We ran r2SCAN+rVV10 on initially bare CoSi2(111), ending in a Si-Co-Si trilayer, after adsorbing 0.9 H per nm² (1.10 nm² cell) (remark: from a provisional projection) and found that its mean ICOHP of the intact back bonds to Co before the modification (surface Si bonded to 1 H of the added atoms) is -2.43 eV and its mean ICOHP of the intact back bonds to Co after the modification (surface Si bonded to 1 H of the added atoms) is -2.28 eV.